Within r2SCAN+rVV10 and r2SCAN, barium yttrium gallium sulfide (Ba2YGaS5) in Cmc21 is found to have a 11 component of the elastic stiffness tensor in Voigt notation of 104 GPa, a 12 component of the elastic stiffness tensor in Voigt notation of 29.3 GPa, a 13 component of the elastic stiffness tensor in Voigt notation of 33.9 GPa, a 22 component of the elastic stiffness tensor in Voigt notation of 62.0 GPa, a 23 component of the elastic stiffness tensor in Voigt notation of 37.1 GPa and a 33 component of the elastic stiffness tensor in Voigt notation of 64.9 GPa.

Within DFT-r2SCAN, strontium copper chromium oxide (SrCuCr2O8) in P-1 (at 300 kelvin) is found to have a 100 × F_cubic/F_harmonic at classical thermal displacements of 14, a percentage of the inverse lifetime of heat-carrying phonons due to four-phonon collisions of 19 and a tunnelling contribution as a percentage of thermal conductivity of 28.

Ca3Ge(SO4)2(OH)6·3H2O in P63/mmc was studied in DFT-r2SCAN, where its electronic part of the relative permittivity (εel) equals 2.54, its lattice contribution to the static dielectric constant equals 3.60, its index of refraction equals 1.59, its birefringence Δn equals 0.020, its below-bandgap Fresnel reflectance equals 0.052 and its electronic polarizability equals 27.3 Å³ per formula unit. When Ca3Ge(SO4)2(OH)6(H2O)3 (schaurteite) is measured, the refractive index is 1.569 (at 589 nm).

Y2GeO4(CO3) in P-1 was studied in DFT-r2SCAN, where its rms vibrational amplitude of Y in the a direction at 298 K equals 0.073 Å, its Y rms displacement from equilibrium along b, ⟨u_b²⟩^(1/2), at 298 K equals 0.077 Å, its r.m.s. amplitude of thermal vibration of Y along the c-axis at T = 298 K equals 0.068 Å, its rms vibrational amplitude of Ge in the a direction at 298 K equals 0.060 Å, its Ge rms displacement from equilibrium along b, ⟨u_b²⟩^(1/2), at 298 K equals 0.063 Å and its r.m.s. amplitude of thermal vibration of Ge along the c-axis at T = 298 K equals 0.065 Å.